Computed values

Zn7P10 (Fdd2), at 300 K / DFT (r2SCAN) / lattice heat conductivity: 0.95 W/(m K) / isotope-pure lattice thermal conductivity (LTC): 0.95 W/(m K) / lattice thermal conductivity at a grain size of 100 nm: 0.71 W/(m K) / lattice thermal diffusivity: 0.47 mm²/s / volumetric heat capacity at constant volume: 2.03 MJ/(m³ K) / heat-capacity-weighted anharmonic linewidth-to-frequency ratio in percent: 3.8
Zr<sub>2</sub>NiAs<sub>2</sub> (P6<sub>3</sub>/mmc) / HSE06 + spin-orbit coupling / intrinsic S at 300 K: -13 μV K⁻¹ / intrinsic S at 600 K: -25 μV K⁻¹ / intrinsic S at 900 K: -32 μV K⁻¹